Computed values

crystal	space group	case	method	remark	top zone-centre optical mode [cm^-1]
Cl6MgZn2	C2/m	-	rVV10	without LO-TO splitting	317
LuTi3C3	Cc	-	SevenNet-l3i5 (machine-learned potential)	without LO-TO splitting	660
CoFeNiPd	P2/m	-	SevenNet-l3i5 (machine-learned potential)	without LO-TO splitting	296
Ta2Pt2AlIn	P-4m2	-	PBEsol	without LO-TO splitting	296
AmP	Fm-3m	-	LDA	without LO-TO splitting	229
BiGaIn6	P4/mmm	-	MACE-MPA-0 (machine-learned potential)	without LO-TO splitting	104
C4Nb4Zr	I4/m	-	PET-MAD-S 1.6 (machine-learned potential)	without LO-TO splitting	620
AgTl5	P4/mmm	-	PBEsol	without LO-TO splitting	92
O3Sr2Zn	P-3m1	-	PBEsol	without LO-TO splitting	460
Mg2Ir3Ga	R-3m	-	PBEsol	without LO-TO splitting	327
AlHfTi	P63/mmc	-	MACE-MPA-0 (machine-learned potential)	without LO-TO splitting	323
RePd2Co	I4/mmm	-	PBEsol	without LO-TO splitting	275
CuI5Na4	R-3m	-	SevenNet-0 (machine-learned potential)	without LO-TO splitting	165
Br6LaNaSr	P3	-	PET-MAD-S 1.6 (machine-learned potential)	without LO-TO splitting	153
rock-salt YSe	Fm-3m	at 1.5 GPa	PBEsol	without LO-TO splitting	220
Hg3AsI3	Pm	-	PET-OMAD-S (machine-learned potential)	without LO-TO splitting	221
GaAlS2	I4/mcm	-	MACE-MPA-0 (machine-learned potential)	without LO-TO splitting	461
As2BiK4SbZn4	I4mm	-	PET-MAD-S 1.6 (machine-learned potential)	without LO-TO splitting	193
AlInPSb	P21/m	-	PBEsol	without LO-TO splitting	372
O4ScY	Cm	-	PBEsol	without LO-TO splitting	902
Hg3SeTe5Zn3	P3m1	-	Stillinger-Weber (force field)	without LO-TO splitting	291
BaBi2S6	P-31m	-	MACE-MPA-0 (machine-learned potential)	without LO-TO splitting	259
CuMnS2	P63/mmc	-	MACE-MPA-0 (machine-learned potential)	without LO-TO splitting	400
CCo3Ga	Pm-3m	-	HSE06	without LO-TO splitting	617